Simulation summary

Within LAK on r2SCAN geometries, a Zn atom (neighbours O at 1.92, 1.99, 1.99 and 2.11 Å; H at 1.88 Å; nearest metal Zn at 2.78 Å; 1.88 Å from the defect) at interstitial H (charge 0; as H on metal; nearest metals Zn at 1.8 Å, Zn at 1.9 Å, In at 2.5 Å, Ga at 2.8 Å and Zn at 3.4 Å) in amorphous InGaZnO4 generated with a cooling rate of 3 K/ps (remark: a learned potential made the glass; the structure isn't a minimum in HSE06; the isotropic part lacks core polarization; this form is never the stable one in HSE06) is found to have a contact hyperfine coupling to the Zn-67 nucleus of -38.3 MHz, a principal ⁶⁷Zn HFCC (smallest in magnitude) of -26.4 MHz, a principal ⁶⁷Zn hyperfine coupling constant of intermediate magnitude of -37.8 MHz and a ⁶⁷Zn HFC tensor principal value of greatest magnitude of -50.6 MHz.